Simulation summary

Formula & Symmetry & Theory & Refractive index at 589 nm with excitons & experimental value \\
\hline
AlYO3 & #155 & HSE06+BSE & 2.016 & AlYO3 (Pnma): refractive index 1.97 (mean index) \\
cotunnite HfO2 & - & G0W0+BSE & 2.354 & HfO2 (phase not stated): refractive index 2.08 (at 480 nm) \\
CsKBrI & R3m & HSE06+BSE & 1.884 & - \\
chalcopyrite MgSiN2 & - & HSE06+BSE & 2.136 & - \\